DFT results

We ran GGA-PBEsol on orthorhombic CrLuO₃ (at 6 GPa) (remark: not the ground state) and found that its net magnetization is 0.60 μB per atom.